2H-molybdenum disulphide (P6_3/mmc, hexagonal), neutral vacant sulfur site (Va_S), 24 atoms/cell | PBE+D3(BJ) | calculated widest gap near the Fermi level: 0.233 eV | calculated gap between filled and empty levels: 0.233 eV